Computed values

- a rearranged form of amorphous SiO2 with free OH, after adsorbing 5.5 HCl per nm², 1.45 nm² cell: r²SCAN+rVV10 (remark: a rebuilt layer, which a real surface needn't reach; one patch of a glass that a learned potential made) number of broken back bonds per cell 11
- rearranged OH-bearing amorphous Al$_{2}$O$_{3}$ surface at an adsorbed HCl coverage of 7.2 nm⁻², 1.11 nm² surface cell: r²SCAN+rVV10 (remark: a rebuilt layer, which a real surface needn't reach; one patch of a glass that a learned potential made) number of broken back bonds per cell 3
- HCl-covered hydroxylated monoclinic HfO$_{2}$($\bar{1}$11) (terminal OH 2.3 nm⁻², bridging OH 2.3 nm⁻², HCl 6.1 nm⁻²), 1.31 nm² surface cell: r²SCAN+rVV10 number of broken back bonds per cell 0.0
- Cl-passivated Si(111) (one Cl per top Si atom) in which 5.2 Cl/nm² have been swapped for F, 1.15 nm² surface cell: r²SCAN+rVV10 number of broken back bonds per cell 0.0
- reconstructed fluorinated rutile TiO$_{2}$(110) surface with terminal and bridging F, after adsorption of 5.2 HF/nm², 1.15 nm² surface cell: r²SCAN+rVV10 (remark: a rebuilt layer, which a real surface needn't reach; sensitive to the slab's thickness) number of broken back bonds per cell 18
- initially bare Al(111), after adsorbing 14.5 Cl per nm², 0.83 nm² cell: r²SCAN+rVV10 (remark: a rebuilt layer, which a real surface needn't reach) number of broken back bonds per cell 25